{"compound": "nickel monosilicide", "space_group": "#62", "system": "Co randomly substituted for Ni, c = 12.0/100 per lattice site, or 24% relative to Ni sites only, static ions, directional average", "method": "r2SCAN + Kubo-Greenwood on PBEsol geometries", "remark": "over 15% unsure, as the sampled cells differ", "ρ0 [μΩ cm]": 29.9, "residual resistivity per unit defect concentration [μΩ cm per % of sites]": 2.5}
{"compound": "Ti54Si36C10 in amorphous form", "system": "quenched from the melt, no thermal motion", "method": "LDA + Kubo-Greenwood on PBEsol geometries", "remark": "the same calculation in r2SCAN missed its lab check on glasses; some light atoms bonded to each other; a learned potential made the glass", "ρ_res [μΩ cm]": 202}
{"compound": "Ir", "space_group": "Fm-3m", "system": "randomly placed Re atoms on Ir sites, 12.0 per 100 lattice sites, atoms at rest, averaged over directions", "method": "r2SCAN + Kubo-Greenwood on PBEsol geometries", "remark": "spin-orbit coupling, which is left out, would probably raise it", "ρ0 [μΩ cm]": 15.9, "residual resistivity per unit defect concentration [μΩ cm per % of sites]": 1.3}
{"compound": "rhodium aluminide", "space_group": "#221", "system": "F randomly substituted for Rh, c = 6.1/100 per lattice site, or 12% relative to Rh sites only, static ions, directional average", "method": "LDA + Kubo-Greenwood on PBEsol geometries", "remark": "many defects may have changed form on relaxing", "ρ0 [μΩ cm]": 118, "residual resistivity per unit defect concentration [μΩ cm per % of sites]": 19}
{"compound": "TiSi2", "space_group": "Fddd", "system": "randomly placed V atoms on Ti sites, 2.9 per 100 lattice sites, or 9% of the Ti sites, atoms at rest, averaged over directions", "method": "PBEsol + Kubo-Greenwood", "remark": "the extrapolation to zero broadening is over 20% unsure; may be somewhat high, as the method gives the perfect crystal a resistivity too", "ρ0 [μΩ cm]": 8.4, "residual resistivity per unit defect concentration [μΩ cm per % of sites]": 2.9}
{"compound": "cobalt disilicide", "space_group": "#225", "system": "Pt randomly substituted for Co, c = 2.9/100 per lattice site, or 9% relative to Co sites only, static ions, directional average", "method": "LDA + Kubo-Greenwood on PBEsol geometries", "remark": "the extrapolation to zero broadening is over 20% unsure", "ρ0 [μΩ cm]": 4.7, "residual resistivity per unit defect concentration [μΩ cm per % of sites]": 1.6}
{"compound": "nickel disilicide", "space_group": "#225", "system": "Cl randomly substituted for Si, c = 5.8/100 per lattice site, or 9% relative to Si sites only, static ions, directional average", "method": "PBEsol + Kubo-Greenwood", "remark": "many defects may have changed form on relaxing", "ρ0 [μΩ cm]": 119, "residual resistivity per unit defect concentration [μΩ cm per % of sites]": 21}
{"compound": "TiAl", "space_group": "P4/mmm", "system": "randomly placed Cl atoms on Al sites, 5.9 per 100 lattice sites, or 12% of the Al sites, atoms at rest, averaged over directions", "method": "LDA + Kubo-Greenwood on PBEsol geometries", "remark": "many defects may have changed form on relaxing", "ρ0 [μΩ cm]": 70.0, "residual resistivity per unit defect concentration [μΩ cm per % of sites]": 12}